{"formula": "MgZnSe₂", "sg": "Pmn2₁, no. 31", "xc": "r2SCAN+rVV10", "shear modulus [GPa]": 22, "Young's modulus E [GPa]": 59}
{"formula": "Sn₃As₄", "sg": "R-3, no. 148", "xc": "r2SCAN", "shear modulus [GPa]": 43, "Young's modulus E [GPa]": 108}
{"formula": "Zn4Sn2SeS3Cl8", "sg": "Pm", "xc": "r2SCAN+rVV10", "shear modulus [GPa]": 12, "Young's modulus E [GPa]": 31}
{"formula": "Li2Y6N7", "sg": "R-3", "xc": "r2SCAN", "shear modulus [GPa]": 83, "Young's modulus E [GPa]": 209}
{"formula": "Ag3Sn2Ge3P6", "sg": "I-43m", "xc": "r2SCAN+rVV10", "shear modulus [GPa]": 38, "Young's modulus E [GPa]": 97}
{"formula": "2H-CuScO2", "sg": "P63/mmc", "xc": "r2SCAN", "shear modulus [GPa]": 49.1, "Young's modulus E [GPa]": 133}
{"formula": "Bi₁₃O₂₀", "sg": "I23, no. 197", "xc": "r2SCAN", "shear modulus [GPa]": 33, "Young's modulus E [GPa]": 83}
{"formula": "Ti₃Pd₂CdO", "sg": "Fd-3m, no. 227", "xc": "r2SCAN", "shear modulus [GPa]": 51, "Young's modulus E [GPa]": 139}
{"formula": "SrZr₂N₃", "sg": "P-3m1, no. 164", "xc": "r2SCAN+rVV10", "shear modulus [GPa]": 137, "Young's modulus E [GPa]": 332}
{"formula": "V₂Mo₂Fe₂Si₅", "sg": "Ibam, no. 72", "xc": "PBEsol", "shear modulus [GPa]": 123, "Young's modulus E [GPa]": 312}
{"formula": "XeF₂", "sg": "I4/mmm, no. 139", "xc": "r2SCAN+rVV10", "shear modulus [GPa]": 11, "Young's modulus E [GPa]": 26}
{"formula": "Cu2FeGeS4", "sg": "I-42m", "xc": "r2SCAN+U", "shear modulus [GPa]": 33, "Young's modulus E [GPa]": 88}
{"formula": "Sr₆CBi₂", "sg": "Fm-3m, no. 225", "xc": "r2SCAN", "shear modulus [GPa]": 22, "Young's modulus E [GPa]": 52}
{"formula": "Ru₃Os₆Ga₃Al₃GeSi₈", "sg": "P-1, no. 2", "xc": "r2SCAN", "shear modulus [GPa]": 117, "Young's modulus E [GPa]": 297}
{"formula": "CsPtTe", "sg": "Pnma, no. 62", "xc": "r2SCAN", "shear modulus [GPa]": 8, "Young's modulus E [GPa]": 21}
{"formula": "Sr3HfV2O9", "sg": "P-3m1", "xc": "r2SCAN", "shear modulus [GPa]": 108, "Young's modulus E [GPa]": 273}
{"formula": "CaScRuH₆", "sg": "F-43m, no. 216", "xc": "r2SCAN", "shear modulus [GPa]": 36, "Young's modulus E [GPa]": 93}
{"formula": "Tl2ZnSnTe4", "sg": "I-42m", "xc": "r2SCAN+rVV10", "shear modulus [GPa]": 16, "Young's modulus E [GPa]": 41}
{"formula": "Dy₂ZnTiO₆", "sg": "Pm, no. 6", "xc": "r2SCAN", "shear modulus [GPa]": 56, "Young's modulus E [GPa]": 148}
{"formula": "TiTa₂O₃", "sg": "P4/mmm, no. 123", "xc": "r2SCAN+U", "shear modulus [GPa]": 158, "Young's modulus E [GPa]": 396}
{"formula": "DyCuO₃", "sg": "Pnma, no. 62", "xc": "r2SCAN+U+rVV10", "shear modulus [GPa]": 88, "Young's modulus E [GPa]": 229}
{"formula": "Ba₆Y₂Al₄O₁₅", "sg": "P2/c, no. 13", "observed": "Ba6Y2Al4O15 (phase not stated): shear modulus 52.9 GPa (ceramic), Young's modulus 132.7 GPa (ceramic)", "xc": "r2SCAN", "shear modulus [GPa]": 59, "Young's modulus E [GPa]": 150}
{"formula": "Zr2TaNb6Pb", "sg": "Pmma", "xc": "PBEsol", "shear modulus [GPa]": 31, "Young's modulus E [GPa]": 87}
{"formula": "BaAg₄Cd", "sg": "Cmmm, no. 65", "xc": "PBEsol", "shear modulus [GPa]": 23, "Young's modulus E [GPa]": 61}